r2SCAN run on Ta3NbC4 (space group R-3m) finished: volumetric mass density = 12.73 g/cm^3, energy relative to competing phases = 7 meV atom⁻¹, crystal binding energy relative to isolated atoms = 8.27 eV/atom, D(EF) = 0.32 per eV per atom
Meep, on r2SCAN+D4 run on VGaSi (space group Cmcm) finished: wire-grid polarizer extinction ratio at 365 nm = 46.0 dB, wire-grid polarizer transmittance at 365 nm = 61 %